Calculated properties

| crystal | space group | functional | remark | result | measured |
|---|---|---|---|---|---|
| B1 cadmium(II) selenide | - | r2SCAN | - | density 6.92 g/cm³; energy above competing phases 104 meV/atom; cohesive energy 2.46 eV/atom | CdSe (P63mc): cohesive energy = 108.8 kcal/mol, or 2.359 eV per atom (atomization energy per formula unit); CdSe (wurtzite, P63mc): density = 5.63 g/cm³ |
| Ca3Ru2O7 | Cmc21 | r2SCAN | - | calculated band gap 0.00 eV | - |
| hexagonal vanadium disilicide | - | a learned potential, harmonic, on a structure that the potential relaxed and DFT didn't | - | lowest optical phonon at Γ (negative if imaginary) by a learned potential 154 cm⁻¹; highest phonon at Γ without the LO shift by a learned potential 427 cm⁻¹; lowest phonon among the waves that double the cell (negative if imaginary) by a learned potential 115 cm⁻¹; most imaginary phonon (negative, or 0 if there is none) by a learned potential 0 cm⁻¹; top of the phonon spectrum by a learned potential 465 cm⁻¹; mean phonon frequency by a learned potential 304 cm⁻¹ | - |
| Ag2BeSnTe4 | I-4 | r2SCAN | - | magnetic moment 0.00 μB/atom | - |
| Sr<sub>2</sub>ZnSn<sub>3</sub>(10-14) slab | #194 | r2SCAN | - | work function 3.76 eV | - |
| Ba<sub>4</sub>GaSbO<sub>8</sub>(010) slab | #65 | r2SCAN | - | ionization potential 3.27 eV | - |
| FeSO4·4H2O | P21/c | the RPA on the spins' coupling (on r²SCAN+U's orbitals) | too small to rank the orders | lead of parallel spins by the RPA 0.0 meV per magnetic atom | - |
| CaLa<sub>2</sub>Bi<sub>2</sub>(201) slab | #127 | r2SCAN | - | work function 3.15 eV | - |